{"formula": "intermetallic MgPd2Cu", "sg": "Fm-3m", "xc": "MACE-MPA-0 (machine-learned potential)", "remark": "without LO-TO splitting", "highest optical phonon frequency at Γ [cm-1]": 266}
{"formula": "TeS2 (tellurium disulfide)", "sg": "C2", "xc": "HSE06+D3", "theoretical band gap E_g [eV]": 2.18}
{"formula": "Sr3AlO (strontium aluminum oxide)", "sg": "Pm-3m", "xc": "GGA-PBEsol", "DOS near E_F (about ±0.2 eV) [states/eV per atom]": 1.023, "G_H [GPa]": 19.57, "E_VRH [GPa]": 51.00, "C11 [GPa]": 54.91, "C12 [GPa]": 37.23, "C44 [GPa]": 33.05}
{"formula": "CdWN2 (cadmium tungsten nitride)", "sg": "P6_3mc", "xc": "GGA-PBEsol", "lowest ω_opt(Γ) (< 0 if imaginary) [cm-1]": 32.33}
{"formula": "GdCuMnGe2 (gadolinium copper manganese germanide)", "sg": "I-4m2", "case": "-3.6% biaxial strain in the (100) plane, other dimensions held", "xc": "PBEsol+DMFT", "remark": "4f levels left out", "theoretical band gap E_g [eV]": 0.00}
{"formula": "RhLiCu4", "sg": "F-43m", "xc": "r²SCAN", "DOS near E_F (about ±0.2 eV) [states/eV per atom]": 0.358, "direction-averaged ω_p [eV]": 4.001, "product of resistivity and electron mean free path, averaged over directions [10⁻¹⁶ Ω m²]": 14.66}
{"formula": "RhGaS (rhodium gallium sulfide)", "sg": "Pmn2_1", "case": "+2% uniaxial strain along [010]", "xc": "HSE", "distance from S to its farthest first-shell neighbor [angstrom]": 2.491, "strain averaged over the two transverse directions [%]": -0.667}
{"formula": "intermetallic SnBi3", "sg": "Pmm2", "xc": "GGA-PBEsol", "remark": "without LO-TO splitting", "highest optical phonon frequency at Γ [cm-1]": 91}